When a surface Cu atom (bonded to 7 Cu, and to Cl of the adsorbate; 0.1 Å above the adsorbate-free surface's top heavy atom; one of 2 alike) beside the adsorbed product of the step MoO2Cl2 → MoO2Cl* + Cl* on clean Cu(110) (coverage 0.93 per nm²) is calculated with RPBE ΔSCF on r2SCAN+rVV10 geometries (remark: its lab check passed, but had no case like this; not fully relaxed in its magnetic state; the product may have lower forms), the Cu 2p3/2 binding energy (referenced to the Fermi level, calibrated to one measured line) is 932.41 eV and the ΔBE(Cu 2p3/2) vs. the substrate peak is -0.40 eV.